Er₈WMo₇O₂₄ (P2₁/c, monoclinic) was studied in r²SCAN+U, where its formation energy equals -3.0 eV per atom.
Within HSEsol, Zn29PtTe24S6 (C2) is found to have a formation energy of -0.6 eV per atom.
the HfTaGaB₃(010) surface (Cmcm, orthorhombic) was studied in the study of adsorption in HSE06 (starting from r²SCAN's structures), where its adsorption energy of CO by HSE06 equals -0.46 eV.
Mn₄CoCSb₄ (I4/m, tetragonal) was studied in r2SCAN, where its largest atomic moment equals 3.19 μB, its magnetisation equals 0.89 T, its size of the spin polarisation at Fermi level equals 13 % and its lead of parallel spins over the best other order equals 15 meV per magnetic atom.
TlBi₁₁O₆F₂₄ (P1, triclinic) was studied in r²SCAN+rVV10, where its shear modulus equals 32 GPa and its Young's modulus equals 83 GPa.
Within r2SCAN, Y₂AlCr₂F₁₅ (R3̄, rhombohedral) is found to have a formation energy of -3.8 eV per atom.
Cs2Li2BeAl2As4 (Ibam) was studied in HSE06, where its theoretical band gap equals 0.7 eV.
Within r2SCAN, Ir₁₆ZnAl₁₅ (Fm3̄m, cubic) is found to have a theoretical band gap of 0.0 eV.